DFT results

Within transition-state theory on optB88-vdW//r²SCAN+rVV10, the reaction [C5H4N]* + Ru(EtCp)2 → EtCp* + [C5H4N]Ru(EtCp)* (Ru(EtCp)2 = bis(ethylcyclopentadienyl)ruthenium) at a full inhibitor layer of pyridine (bound by pyridine → C5H4N* + ½ H2; 4.5 per nm²) on bare TiN(100) (1.78 nm² cell, gas at 10 Pa) (remark: not checked against measurements; from a constrained structure, not a true saddle; the final products' energy is unknown; with estimated vibrations) is found to have a log10 of the net turnover frequency in s⁻¹ at 150 °C, neglecting competing reactions of -90.8, a log10 of the net turnover frequency in s⁻¹ at 250 °C, neglecting competing reactions of -73.7 and a log10 of the net turnover frequency in s⁻¹ at 350 °C, neglecting competing reactions of -62.0.
Within transition-state theory on r²SCAN+rVV10, the reaction RuO3(OH)* + H2 → (RuO3(OH)·H2)* (with its H-H bond parted) on amorphous Al2O3 with 7.2 OH per nm², carrying the product of O-H* + RuO4 → O-RuO3(OH)* (in-plane cell area 1.11 nm², pressure of the gas 10 Pa) (remark: not checked against measurements; one patch of a glass that a learned potential made; the slab has a lower form) is found to have a log10 of the net turnover frequency in s⁻¹ at 150 °C, neglecting competing reactions of 2.0, a log10 of the net turnover frequency in s⁻¹ at 250 °C, neglecting competing reactions of 2.2, a log10 of the net turnover frequency in s⁻¹ at 350 °C, neglecting competing reactions of 2.3 and a log10 of the net turnover frequency in s⁻¹ at 450 °C, neglecting competing reactions of 2.4.
The reaction MoO2Cl2 → MoO2Cl* + Cl* on amorphous WO3 with 4.1 OH per nm² (a model of tungsten's native oxide) (1.46 nm² cell, gas at 10 Pa) was studied in transition-state theory on r²SCAN+rVV10 (remark: this method missed its lab check on sticking probabilities; one patch of a glass that a learned potential made; the product can fall back, so it assumes a further step that takes 1 s; the saddle may be that of another motion; with estimated vibrations), where its log10 of the net turnover frequency in s⁻¹ at 150 °C, neglecting competing reactions equals -6.9, its log10 of the net turnover frequency in s⁻¹ at 250 °C, neglecting competing reactions equals -8.2, its log10 of the net turnover frequency in s⁻¹ at 350 °C, neglecting competing reactions equals -9.1 and its log10 of the net turnover frequency in s⁻¹ at 450 °C, neglecting competing reactions equals -9.8.
The reaction Mo(CO)6 → Mo(CO)5* + CO at a full inhibitor layer of hexafluoroacetylacetone (enol) (bound by Hhfac + NH2* → C5HO2F6* + NH3; 1.7 per nm²), less one molecule per cell, on amorphous Si$_3$N$_4$ with 4.3 NH$_2$ and 4.3 NH per 100 Å² of surface (in-plane cell area 1.16 nm², pressure of the gas 10 Pa) was studied in transition-state theory on ωB97M-V//r²SCAN+rVV10 (remark: not checked against measurements; its edge-sharing tetrahedra may be unusually reactive; one patch of a glass that a learned potential made; the slab has a lower form; with estimated vibrations), where its log10 of the net turnover frequency in s⁻¹ at 150 °C, neglecting competing reactions equals -10.6, its log10 of the net turnover frequency in s⁻¹ at 250 °C, neglecting competing reactions equals -8.6 and its log10 of the net turnover frequency in s⁻¹ at 350 °C, neglecting competing reactions equals -7.3.
Within transition-state theory on r²SCAN+rVV10, the reaction O-H* + HfCp2Cl2 → O-Hf(C5H5)2Cl* + HCl (HfCp2Cl2 = dichlorobis(cyclopentadienyl)hafnium) at a full inhibitor layer of (dimethylamino)trimethylsilane (bound by SiMe3(NMe2) + H* → SiC3H9* + C2H7N; 2.8 per nm²), less one molecule per cell, on a-SiO$_2$ with an OH site density of 4.1 sites/nm² (in-plane cell area 1.45 nm², pressure of the gas 10 Pa) (remark: not checked against measurements; one patch of a glass that a learned potential made; the slab has a lower form; with estimated vibrations) is found to have a log10 of the net turnover frequency in s⁻¹ at 150 °C, neglecting competing reactions of -10.4, a log10 of the net turnover frequency in s⁻¹ at 250 °C, neglecting competing reactions of -8.5 and a log10 of the net turnover frequency in s⁻¹ at 350 °C, neglecting competing reactions of -7.4.
Within transition-state theory on rev-vdW-DF2//r²SCAN+rVV10, the reaction [C6H5N]H* + SiH3(NiPr2) → [C6H5N]SiH3* + HNiPr2 (SiH3(NiPr2) = (diisopropylamino)silane) at a full inhibitor layer of aniline (bound by aniline → C6H6N* + ½ H2; 5.4 per nm²) on clean Cu(111) (in-plane cell area 1.48 nm², pressure of the gas 10 Pa) (remark: not checked against measurements; from a constrained structure, not a true saddle; the final products' energy is unknown; with estimated vibrations) is found to have a log10 of the net turnover frequency in s⁻¹ at 150 °C, neglecting competing reactions of -73.6, a log10 of the net turnover frequency in s⁻¹ at 250 °C, neglecting competing reactions of -59.8 and a log10 of the net turnover frequency in s⁻¹ at 350 °C, neglecting competing reactions of -50.4.
Within transition-state theory on rev-vdW-DF2//r²SCAN+rVV10, the reaction MoCl5 → MoCl4* + Cl* at a full inhibitor layer of (dimethylamino)trimethylsilane (bound by SiMe3(NMe2) → SiC5H14N* + ½ H2; 1.9 per nm²), less one molecule per cell, on clean Ru(0001) (in-plane cell area 1.57 nm², pressure of the gas 10 Pa) (remark: not checked against measurements; its electronic state is in doubt; other bonds change too; the product can fall back, so it assumes a further step that takes 1 s; with estimated vibrations) is found to have a log10 of the net turnover frequency in s⁻¹ at 250 °C, neglecting competing reactions of 1.9, a log10 of the net turnover frequency in s⁻¹ at 400 °C, neglecting competing reactions of 1.6 and a log10 of the net turnover frequency in s⁻¹ at 550 °C, neglecting competing reactions of 1.4.
The reaction Ru(EtCp)2 → Ru(EtCp)* + EtCp* (Ru(EtCp)2 = bis(ethylcyclopentadienyl)ruthenium) at a full inhibitor layer of 3-hexyne (bound by hexyne → C6H9* + ½ H2; 3.4 per nm²), less one molecule per cell, on bare Co(0001) (1.47 nm² cell, gas at 10 Pa) was studied in transition-state theory on optB88-vdW//r²SCAN+rVV10 (remark: not checked against measurements; from a constrained structure, not a true saddle; the final products' energy is unknown; with estimated vibrations), where its log10 of the net turnover frequency in s⁻¹ at 150 °C, neglecting competing reactions equals -23.5, its log10 of the net turnover frequency in s⁻¹ at 250 °C, neglecting competing reactions equals -19.3 and its log10 of the net turnover frequency in s⁻¹ at 350 °C, neglecting competing reactions equals -16.4.
The reaction MoOCl4 → MoOCl3* + Cl* (with one of the surface's O pulled off it and onto the Mo) on a-Ta$_2$O$_5$ with an OH site density of 4.7 sites/nm² (in-plane cell area 1.27 nm², pressure of the gas 10 Pa) was studied in transition-state theory on ωB97M-V//r²SCAN+rVV10 (remark: r2SCAN+rVV10 missed its lab check on sticking probabilities; a lower path may exist; includes a surface proton's move; one patch of a glass that a learned potential made; other bonds change too; the product can fall back, so it assumes a further step that takes 1 s; the slab has a lower form; with estimated vibrations), where its log10 of the net turnover frequency in s⁻¹ at 150 °C, neglecting competing reactions equals 4.2, its log10 of the net turnover frequency in s⁻¹ at 250 °C, neglecting competing reactions equals 4.0, its log10 of the net turnover frequency in s⁻¹ at 350 °C, neglecting competing reactions equals 2.7 and its log10 of the net turnover frequency in s⁻¹ at 450 °C, neglecting competing reactions equals 0.4.
Within transition-state theory on rev-vdW-DF2//r²SCAN+rVV10, the reaction [C5H9O2]* + Hf(NMe2)4 → NMe2* + [C5H9O2]Hf(NMe2)3* (Hf(NMe2)4 = tetrakis(dimethylamido)hafnium) at a full inhibitor layer of pivalic acid (bound by tBuCOOH + OH* → C5H9O2* + H2O; 3.3 per nm²), less one molecule per cell, on a-HfO$_2$ with an OH site density of 6.7 sites/nm² (in-plane cell area 1.19 nm², pressure of the gas 10 Pa) (remark: not checked against measurements; from a constrained structure, not a true saddle; in the adsorbed product the ligand only bridges to the surface; one patch of a glass that a learned potential made; the product can fall back, so it assumes a further step that takes 1 s; with estimated vibrations) is found to have a log10 of the net turnover frequency in s⁻¹ at 150 °C, neglecting competing reactions of -20.1, a log10 of the net turnover frequency in s⁻¹ at 250 °C, neglecting competing reactions of -20.2 and a log10 of the net turnover frequency in s⁻¹ at 350 °C, neglecting competing reactions of -20.3.
The reaction Hf(NMe2)4 → C8H23HfN4* + H* (by C-H scission; Hf(NMe2)4 = tetrakis(dimethylamido)hafnium) at a full inhibitor layer of butanethiol (bound by BuSH → C4H9S* + ½ H2; 5.9 per nm²) on clean Mo(110) (in-plane cell area 1.54 nm², pressure of the gas 10 Pa) was studied in transition-state theory on r²SCAN+rVV10 (remark: not checked against measurements; from a constrained structure, not a true saddle; the final products' energy is unknown; the inhibitors move aside, over an unknown barrier; with estimated vibrations), where its log10 of the net turnover frequency in s⁻¹ at 150 °C, neglecting competing reactions equals -69.4, its log10 of the net turnover frequency in s⁻¹ at 250 °C, neglecting competing reactions equals -57.3 and its log10 of the net turnover frequency in s⁻¹ at 350 °C, neglecting competing reactions equals -49.1.
Within transition-state theory on rev-vdW-DF2//r²SCAN+rVV10, the reaction O-[C6H11]* + MoO2Cl2 → O-MoOCl2(O[C6H11])* at a full inhibitor layer of 3-hexyne (bound by hexyne + H* → C6H11*; 2.7 per nm²) on a-TiO$_2$ with an OH site density of 4.1 sites/nm² (in-plane cell area 1.46 nm², pressure of the gas 10 Pa) (remark: not checked against measurements; an unconfirmed saddle; one patch of a glass that a learned potential made; the product can fall back, so it assumes a further step that takes 1 s; with estimated vibrations) is found to have a log10 of the net turnover frequency in s⁻¹ at 250 °C, neglecting competing reactions of -9.5, a log10 of the net turnover frequency in s⁻¹ at 400 °C, neglecting competing reactions of -10.4 and a log10 of the net turnover frequency in s⁻¹ at 550 °C, neglecting competing reactions of -10.9.
Within transition-state theory on optB88-vdW//r²SCAN+rVV10, the reaction HfI4 → HfI3* + I* at a full inhibitor layer of acetic acid (bound by AcOH → C2H3O2* + ½ H2; 7.4 per nm²) on bare W(110) (1.48 nm² cell, gas at 10 Pa) (remark: not checked against measurements; from a constrained structure, not a true saddle; the final products' energy is unknown; with estimated vibrations) is found to have a log10 of the net turnover frequency in s⁻¹ at 150 °C, neglecting competing reactions of -48.8, a log10 of the net turnover frequency in s⁻¹ at 250 °C, neglecting competing reactions of -39.9 and a log10 of the net turnover frequency in s⁻¹ at 350 °C, neglecting competing reactions of -33.8.
The reaction Hf(NEtMe)4 → C12H31HfN4* + H* (by C-H scission, with further changes of bonds; Hf(NEtMe)4 = tetrakis(ethylmethylamido)hafnium) on clean (001) surface of C54-TiSi$_2$ (in-plane cell area 1.57 nm², pressure of the gas 10 Pa) was studied in transition-state theory on optB88-vdW//r²SCAN+rVV10 (remark: r2SCAN+rVV10 missed its lab check on sticking probabilities; assumes that the H is carried off; includes a rearrangement of the surface; other bonds change too; the slab has a lower form), where its log10 of the net turnover frequency in s⁻¹ at 150 °C, neglecting competing reactions equals -0.4, its log10 of the net turnover frequency in s⁻¹ at 250 °C, neglecting competing reactions equals 1.9, its log10 of the net turnover frequency in s⁻¹ at 350 °C, neglecting competing reactions equals 3.4 and its log10 of the net turnover frequency in s⁻¹ at 450 °C, neglecting competing reactions equals 3.9.